Computed values

When γ-BiB3O6 is calculated with DFT-r2SCAN, the effective mass of electrons is 2.90 m_e. We ran r2SCAN+U on V3NiZn2O8 [C2] and found that its shortest V–O bond length is 1.93 angstrom, its shortest Zn–O bond length is 1.94 angstrom and its shortest Ni–O bond length is 2.05 angstrom.